Simulation summary

ωB97X-D3(BJ) gives the abstraction reaction SiH2Cl2 + SiH3 → SiH2Cl + SiH3Cl in the gas phase a Si-Cl distance (new bond in the second product) of 2.05 Å, a Si-Cl Mayer bond order (new bond in the second product) of 1.13 and a Hirshfeld charge on the Si in the second product of 0.34 e.

HSE predicts that interstitial-type H defect near the interface of a monoclinic HfO2(001) layer on non-crystalline SiO2 (site in a-SiO2 at 0.9 Å from interface no. 1, bound to 1 O in the +1 state and to 1 Si in the -1 state) (remark: one site in one model) has a net spin moment (charge state +1) of 0.00 μB, a length of the H atom's shortest bond, to O (charge state +1) of 0.961 Å and an intrinsic atomic orbital (IAO) charge of the H atom (charge state +1) of 0.40 e.

r²SCAN predicts that a Ga atom (bonded to 4 O at 1.84 to 1.90 Å) in amorphous In-Ga-Zn oxide (In:Ga:Zn = 1:2:1) (defect-free, quenched sample 3) (remark: such values missed their lab check; a learned potential made the glass) has a quadrupole coupling C_Q of ⁷¹Ga of 18.7 MHz and a field-gradient asymmetry η of 0.57.

r2SCAN on r2SCAN+rVV10 geometries gives intact adsorbed SiH(NMe2)3 on bare NiSi(010), in the setting Pnma, whose b is the shortest axis (coverage 0.89 per nm²) (remark: the thin slab distorts; the surface is metastable, as it has a lower form; at best metastable, as a reacted form is lower) a work function with the adsorbate of 3.33 eV.